the first transition state in the aqueous oxidation of the Si-Si bond of SiF2-Si on an edge of a ten-atom cage cut from silicon and capped with H, as on a (100) face (a cluster model of silicon) by peracetic acid with HF, 3 further explicit waters, etchant at 1 mol/L, its parts already together, multistep oxidation; at this point: Si-O forms and H transfer / B3LYP-D4/C-PCM / Si–Si(leaving group) distance 2.360 angstrom / imaginary frequency (absolute value) 169 1/cm / d(Si–O) of the forming bond 2.137 angstrom / forming bond–leaving group bond angle 82 degrees
TS2 of the NH2O⁻-mediated Si-Si bond cleavage in water for the silicon model cluster SiH2(OH)-SiH3, 3 further explicit waters, etchant at 1 mol/L, associative path; at this point: Si-Si breaks / B3LYP-D4/C-PCM / Si–Si(leaving group) distance 3.225 angstrom / imaginary frequency (absolute value) 94 1/cm
intermediate in the aqueous oxidation of the Si-Si bond of Si(OH)3-SiH2SiH3 (a cluster model of silicon) by peracetic acid, 3 further explicit waters, etchant at 1 mol/L, multistep oxidation; at this point: adduct / B3LYP-D4/C-PCM / Si–Si(leaving group) distance 2.372 angstrom
fourth transition state in the aqueous cleavage of the Si-Si bond of SiF3-SiH3 (a cluster model of silicon) by NH2O⁻, 3 further explicit waters, etchant at 1 mol/L, associative path; at this point: Si-O forms / B3LYP-D4/C-PCM / Si–Si(leaving group) distance 2.358 angstrom / imaginary frequency (absolute value) 101 1/cm / d(Si–O) of the forming bond 2.434 angstrom / forming bond–leaving group bond angle 78 degrees
the intermediate in the aqueous cleavage of the Si-Si bond of Si(OH)3-SiH2CH3 (a cluster model of carbon-doped silicon) by HF, 3 further explicit waters, etchant at 1 mol/L, associative path; at this point: adduct / B3LYP-D4/C-PCM / Si–Si(leaving group) distance 2.351 angstrom / new-bond length d(Si–F) 1.787 angstrom / entering group–reaction centre–leaving group bond angle 87 degrees
first transition state in the aqueous oxidation of the Si-Si bond of SiH(OSiH3)2-SiH3 (a cluster model of silicon's native oxide) by peracetic acid with HF, 3 further explicit waters, etchant at 1 mol/L, its parts already together, multistep oxidation; at this point: Si-O forms and 3 H transfers / B3LYP-D4/C-PCM / Si–Si(leaving group) distance 2.342 angstrom / imaginary frequency (absolute value) 117 1/cm / d(Si–O) of the forming bond 2.135 angstrom / forming bond–leaving group bond angle 84 degrees
first transition state in the aqueous cleavage of the Si-Si bond of Si(OH)3-Si(SiH3)2GeH3 (a cluster model of SiGe) by OH⁻, 3 further explicit waters, etchant at 1 mol/L, associative path; at this point: Si-O forms and H transfer / B3LYP-D4/C-PCM / Si–Si(leaving group) distance 2.342 angstrom / imaginary frequency (absolute value) 189 1/cm / d(Si–O) of the forming bond 2.357 angstrom / forming bond–leaving group bond angle 83 degrees
intermediate 1 in the cleavage of the Si-Si bond of SiF3-SiH3, a cluster model of silicon, by NH2O⁻ in water, 3 further explicit waters, etchant at 1 mol/L, associative path; at this point: adduct / B3LYP-D4/C-PCM / Si–Si(leaving group) distance 2.354 angstrom / new-bond length d(Si–N) 1.969 angstrom / entering group–reaction centre–leaving group bond angle 91 degrees
third transition state in the aqueous oxidation of the Si-Si bond of SiF3-SiH3 (a cluster model of silicon) by HO2⁻, 3 further explicit waters, etchant at 1 mol/L, multistep oxidation; at this point: Si-O breaks / B3LYP-D4/C-PCM / Si–Si(leaving group) distance 2.368 angstrom / imaginary frequency (absolute value) 53 1/cm
third transition state in the aqueous cleavage of the Si-Si bond of SiH(OSiH3)2-SiH3 (a cluster model of silicon's native oxide) by OH⁻ with N(CH3)4⁺, 3 further explicit waters, etchant at 1 mol/L, its parts already together, associative path; at this point: H transfer / B3LYP-D4/C-PCM / Si–Si(leaving group) distance 4.029 angstrom / imaginary frequency (absolute value) 974 1/cm
fourth transition state in the aqueous cleavage of the Si-Si bond of Si(OH)F-Si on an edge of a ten-atom cage cut from silicon and capped with H, as on a (100) face (a cluster model of silicon) by acid hydrolysis with H3O⁺, 3 further explicit waters, etchant at 1 mol/L, associative path; at this point: 2 H transfers / B3LYP-D4/C-PCM / Si–Si(leaving group) distance 4.020 angstrom / imaginary frequency (absolute value) 444 1/cm
second transition state in the aqueous cleavage of the Si-Si bond of SiH(OH)-SiH2 in the ring SiH(OH)(SiH2)5 (a cluster model of amorphous silicon) by HF2⁻, 3 further explicit waters, etchant at 1 mol/L, associative path; at this point: Si-Si breaks / B3LYP-D4/C-PCM / Si–Si(leaving group) distance 3.400 angstrom / imaginary frequency (absolute value) 34 1/cm